formula; space group; measured; functional; formation energy [eV per atom]
Sn₅S; Pmma; -; r2SCAN+rVV10; -0.05
La₂Pd₅GaO₂; I4/mmm; -; r2SCAN meta-GGA; -1.52
LiBeSb; F4̄3m; -; r2SCAN meta-GGA; -0.34
Bi₆PoTe₂; P3̄m1; -; r2SCAN+D4; -0.01
DyCuZnGa₂; I4mm; -; GGA-PBEsol; -0.45
Na₂S₃; C2/c; Na2S3 (phase not stated): formation enthalpy = -103.4 kcal/mol (298 K); r2SCAN+rVV10; -0.81
Ni₂(AsO₄)Cl; I4₁/amd; -; r2SCAN+U; -1.25
ordered Ag₄Br₀.₅Cl₀.₅; P4/nmm; -; rev-vdW-DF2; -0.14
U₂Mn₂C₃; C2/m; -; r2SCAN meta-GGA; -0.23
Li₂HfAs₂; P3̄m1; -; r2SCAN+rVV10; -0.98
LiTi₃N₄; Cmmm; -; r2SCAN meta-GGA; -1.72
KBaPb₂Hf₂TiTaS₁₂; P1; -; r2SCAN meta-GGA; -1.42